DFT results

compound  system  method  remark  ⁹¹Zr Fermi contact term A_iso [MHz]
monoclinic zirconia  substitutional gold on the zirconium site (Au_{Zr}), charge 0, spin 1/2, about C1 symmetry, nucleus: Zr with 7 O at 2.06 to 2.25 Å, 4.77 Å from the atom with the most spin  DD-PBE0 on HSE06 geometries  this charge is never the stable one; the isotropic part is numerically unsure by about 3 MHz; the isotropic part lacks core polarization  -2.77